First-principles data

Cu2SbCl6 (C2) by r²SCAN+U+rVV10 → Cu-projected spin moment magnitude from a calculation with spin-orbit coupling 0.32 μB, net spin moment μ_S from a spin-orbit calculation 0.99 μB per formula unit
orthorhombic LiCe2HfS5 (Cmc21) by r2SCAN → Ce-projected spin moment magnitude from a calculation with spin-orbit coupling 1.04 μB, net spin moment μ_S from a spin-orbit calculation 2.23 μB per formula unit
orthorhombic Co2Ni5Pt (Immm) by r2SCAN → Co-projected spin moment magnitude from a calculation with spin-orbit coupling 2.05 μB, Ni-projected spin moment magnitude from a calculation with spin-orbit coupling 0.82 μB, Pt-projected spin moment magnitude from a calculation with spin-orbit coupling 0.29 μB, net spin moment μ_S from a spin-orbit calculation 7.88 μB per formula unit
tetragonal KSrNpO4 (I4mm) by r²SCAN+U → Np-projected spin moment magnitude from a calculation with spin-orbit coupling 1.63 μB
Hf5Co6Zn (Immm) by r2SCAN → Hf-projected spin moment magnitude from a calculation with spin-orbit coupling 0.20 μB, Co-projected spin moment magnitude from a calculation with spin-orbit coupling 1.18 μB, net spin moment μ_S from a spin-orbit calculation 4.20 μB per formula unit
tetragonal Cs3Re2NCl10 (I4/mmm) by r²SCAN+rVV10 → Re-projected spin moment magnitude from a calculation with spin-orbit coupling 0.76 μB, N-projected spin moment magnitude from a calculation with spin-orbit coupling 0.27 μB
UPd2Ga (Pnma) by r2SCAN → U-projected spin moment magnitude from a calculation with spin-orbit coupling 2.27 μB
monoclinic Ni3Rh3Ir2 (C2/m) by r2SCAN → Ir-projected spin moment magnitude from a calculation with spin-orbit coupling 0.22 μB, net spin moment μ_S from a spin-orbit calculation 3.57 μB per formula unit
Pb3MnCl8 (C222) by r²SCAN+U+rVV10 → Mn-projected spin moment magnitude from a calculation with spin-orbit coupling 4.50 μB, net spin moment μ_S from a spin-orbit calculation 5.00 μB per formula unit
Ni3Pt4Zn2 (C2/m) by r2SCAN → Pt-projected spin moment magnitude from a calculation with spin-orbit coupling 0.16 μB, net spin moment μ_S from a spin-orbit calculation 2.71 μB per formula unit
trigonal AmSiBO5 (P31) by r2SCAN → Am-projected spin moment magnitude from a calculation with spin-orbit coupling 5.26 μB, net spin moment μ_S from a spin-orbit calculation 5.83 μB per formula unit
cubic CmAs (Fm-3m) by r²SCAN+rVV10 → Cm spin moment magnitude (with SOC) 6.62 μB, net spin moment μ_S from a spin-orbit calculation 6.83 μB per formula unit